DFT results

orthorhombic N2 Nb1 Ta1 (Pmm2), O_N (next to 4 Nb and 2 Ta), 1 out of 16; PW91 (remark: doubtful: it includes the strain energy of another functional's geometry); energy of substitution -0.53 eV